Formula & Symmetry & Case & Theory & Remark & Defect formation energy [eV] \\
\hline
Hg3Zn4S7 & I-4m2 & neutral S vacancy (site 3 of 4), 28-atom cell, from the pure elements & DFT (LDA) & doubtful: it includes the strain energy of another functional's geometry & 3.00 \\